First-principles data

1. ordered Al0.75In0.25Sb (Pm-3m): DFT (PBE) electronic density of states near the Fermi level (within about 0.2 eV) 0.572 states/eV per atom
2. SrZn2Sb2 (P-3m1), at 8 GPa: DFT (PBEsol) (remark: doubtful) electronic density of states near the Fermi level (within about 0.2 eV) 0.044 states/eV per atom
3. SrCaCo2O4 (I4/mmm): DFT (r2SCAN) electronic density of states near the Fermi level (within about 0.2 eV) 0.608 states/eV per atom, spin polarisation of the electronic states near the Fermi level -81.81 %, maximum local spin moment 2.069 μB
4. L12 AuCu3 (Pm-3m): DFT-LDA electronic density of states near the Fermi level (within about 0.2 eV) 0.265 states/eV per atom, mean carrier speed at the Fermi energy 8.708 10⁵ m/s
5. TiCoAl2 (Fm-3m): PW91 electronic density of states near the Fermi level (within about 0.2 eV) 1.009 states/eV per atom, mean carrier speed at the Fermi energy 1.859 10⁵ m/s, spin polarisation of the electronic states near the Fermi level 75.88 %, maximum local spin moment 0.623 μB
6. τ-manganese aluminum (P4/mmm): DFT (PBE) electronic density of states near the Fermi level (within about 0.2 eV) 0.544 states/eV per atom, mean carrier speed at the Fermi energy 4.595 10⁵ m/s, spin polarisation of the electronic states near the Fermi level -39.39 %, maximum local spin moment 2.405 μB, free-carrier plasma energy averaged over all directions 5.524 eV, basal-plane Drude plasma energy ħω_p 4.929 eV [expt.: MnAl (τ, P4/mmm): ordered moment 1.94 μB (for Mn)]
7. AlBNSb (Pmm2), in the AlBNAs lattice: PW91 electronic density of states near the Fermi level (within about 0.2 eV) 0.192 states/eV per atom, mean carrier speed at the Fermi energy 8.191 10⁵ m/s
8. Ta3W2Ru5 (P2/m), -1% biaxial strain parallel to (001): DFT (PBEsol) electronic density of states near the Fermi level (within about 0.2 eV) 0.641 states/eV per atom
9. Ti2Ga2SnGe (P4mm), -3.6% biaxial strain in the (001) plane: DFT-LDA electronic density of states near the Fermi level (within about 0.2 eV) 0.525 states/eV per atom
10. ScBi2TiO6 (R3): DFT (PBE) electronic density of states near the Fermi level (within about 0.2 eV) 0.240 states/eV per atom
11. TiNbVN3 (Imm2), uniaxial [100] strain of +1.5%: DFT (PBE) electronic density of states near the Fermi level (within about 0.2 eV) 0.578 states/eV per atom, spin polarisation of the electronic states near the Fermi level 17.87 %, maximum local spin moment 0.788 μB, strain energy 2.471 meV per atom, σ_uniaxial (tensile > 0) 5.176 GPa
12. iron distannide (P4/mmm): DFT (PBE) electronic density of states near the Fermi level (within about 0.2 eV) 0.659 states/eV per atom, mean carrier speed at the Fermi energy 2.914 10⁵ m/s, spin polarisation of the electronic states near the Fermi level -44.26 %, maximum local spin moment 1.787 μB [expt.: FeSn2 (C16 (CuAl2 type), I4/mcm): ordered moment 1.64 μB (for Fe, 5 K)]
13. ordered Hf0.2Zr0.8N (I4/m): WC electronic density of states near the Fermi level (within about 0.2 eV) 0.346 states/eV per atom
14. Sr2HfRuO6 (C2/m), +1.5% biaxial strain in the (001) plane: vdW-DF-cx electronic density of states near the Fermi level (within about 0.2 eV) 0.291 states/eV per atom, spin polarisation of the electronic states near the Fermi level -94.26 %, maximum local spin moment 1.380 μB
15. Ba2SiNbS6 (P-3m1): DFT (PBE) electronic density of states near the Fermi level (within about 0.2 eV) 0.306 states/eV per atom
16. Li2Ga (P-62m): rev-vdW-DF2 (remark: doubtful) electronic density of states near the Fermi level (within about 0.2 eV) 0.352 states/eV per atom